Simulation summary

formula & symmetry & system & theory & remark & result & observed \\
\hline
SnTaSe$_{4}$ & C2/m, monoclinic & 2D form, 1 monolayer & vdW-DF-C09 & - & D(E) averaged from about 0.2 eV below to about 0.2 eV above E$_{F}$ 0.443 states/eV per atom & - \\
Al$_{4}$IrEuSi$_{2}$ & P4/mmm, tetragonal & lanthanum substitutional on europium, 1/4 substitution & DFT-r2SCAN & - & energy of substitution -0.39 eV & - \\
scrutinyite (PbO$_{2}$) & - & chromium substitutional on lead, 1/8 substitution & HISS & - & theoretical widest band gap in the vicinity of the Fermi level 1.130 eV; theoretical E$_{LUMO}$ − E$_{HOMO}$ 0.612 eV & undoped PbO2 (β, P42/mnm): optical gap = 1.7 eV \\
SrGe2P2 & R-3m & sheet, 1 layer & r2SCAN+rVV10 & - & ΔE$_{f}$ -0.36 eV per atom & - \\
RbNaMg2P2 & P4mm & neutral P vacancy (site 1 of 2), 24-atom cell, from the pure elements & DFT (LDA) & doubtful: it includes the strain energy of another functional's geometry & E$_{form}$ 3.01 eV & - \\
BaPd5Au7 & C2 & neutral Au vacancy (next to 7 Au, 1 Ba and 6 Pd), 26-atom cell & DFT-r2SCAN & - & mean outward NN displacement Δr around the defect -0.033 Å; maximum change in position of a host atom 0.218 Å & - \\
Y2NCl3 & Pbcn & O substituting for Cl (3-fold site), 1 in 12 & DFT-PBEsol & - & energy of substitution 0.96 eV & - \\
NbTaSe$_{8}$ & P422, tetragonal & (100)-oriented surface, slab thickness = 5.9 Å & MACE-MPA-0 (machine-learned potential) & - & E$_{surf}$ 0.06 J/m² & - \\
Ga$_{4}$NAs$_{3}$ & Amm2, orthorhombic & neutral vacancy on the nitrogen sublattice, relative to the pure elements, supercell of 32 atoms & r2SCAN+SOC & doubtful: it includes the strain energy of another functional's geometry & E$_{form}$ 1.37 eV & - \\
AgW$_{6}$ & C2/m, monoclinic & - & OFR2 & doubtful: it includes the strain energy of another functional's geometry & ΔE$_{f}$ 0.34 eV per atom & - \\
Ru$_{3}$V & Pm$\bar{3}$m, cubic & (111)-oriented surface, slab thickness = 10.8 Å & DFT-PBEsol & - & D(E) averaged from about 0.2 eV below to about 0.2 eV above E$_{F}$ 1.221 states/eV per atom & - \\
TlFr$_{4}$F$_{5}$ & I4, tetragonal & chlorine substitutional on fluorine (5-fold site), 1/15 substitution & r2SCAN+rVV10 & - & theoretical widest band gap in the vicinity of the Fermi level 4.761 eV; theoretical E$_{LUMO}$ − E$_{HOMO}$ 4.761 eV & - \\
Ti4Ni2P3 & Amm2 & (010) surface, 5.4 Å film & DFT-r2SCAN & - & average nearest-neighbor distance 2.362 Å; film thickness (nucleus to nucleus) 4.108 Å; minimum atomic pair distance r$_{min}$ 2.242 Å & - \\
PtZr$_{2}$Ge$_{2}$ & P4/mbm, tetragonal & neutral vacancy on the zirconium sublattice, 30 atoms per supercell & revTPSS & doubtful: the average over energy may be far from the value at the Fermi level itself, and can even change the other way & D(E) averaged from about 0.4 eV below to about 0.4 eV above E$_{F}$ 0.475 states/eV per atom & - \\
In$_{2}$Te & C2/m, monoclinic & - & optB88-vdW & - & D(E) averaged from about 0.2 eV below to about 0.2 eV above E$_{F}$ 0.398 states/eV per atom & - \\
ReVW$_{2}$S$_{8}$ & Pmm2, orthorhombic & bromine substitutional on sulfur (site 4 of 4), 1/16 substitution & rVV10 & - & energy of substitution 1.15 eV & - \\
tetragonal WO$_{3}$ & P4/ncc, tetragonal & lithium substitutional on tungsten, 1/8 substitution & DFT-r2SCAN & - & energy of substitution 8.83 eV & - \\
NiMoP & Pnma, orthorhombic & (010)-oriented surface, slab thickness = 10.9 Å & DFT-PBEsol & - & WF 4.72 eV & - \\
La2PtSi2 & C2/m & - & DFT-PBEsol & - & a 11.10 Å; b-axis lattice constant 4.276 Å; cell length c 10.93 Å; density ρ 7.732 g/cm^3; average nearest-neighbor distance 2.690 Å; ∠(a, c) of the conventional cell 118.8 ° & - \\
RhNb & - & thin film exposing the (101) face, t ≈ 11 Å, outermost Nb atoms replaced with Ta & DFT-PBEsol & - & D(E) averaged from about 0.2 eV below to about 0.2 eV above E$_{F}$ 0.658 states/eV per atom & - \\
Zr3NiCu2Al3 & P-62m & (10-10) surface, 5.6 Å film & EAM (force field) & - & E$_{surf}$ 1.90 J/m² & - \\
AuNi$_{2}$Pt$_{3}$ & P4/mmm, tetragonal & (110)-oriented surface, slab thickness = 5.8 Å & DFT-r2SCAN & - & theoretical band-gap energy 0.00 eV & - \\
Au$_{4}$VSc & P4/mmm, tetragonal & (110)-oriented surface, slab thickness = 9.7 Å & DFT-PBEsol & doubtful & spin polarization ratio near the Fermi energy 16.63 % & - \\
Al$_{4}$CoTi & Amm2, orthorhombic & neutral aluminum-on-cobalt antisite defect, 36 atoms per supercell & DFT-r2SCAN & - & D(E) averaged from about 0.4 eV below to about 0.4 eV above E$_{F}$ 0.498 states/eV per atom & - \\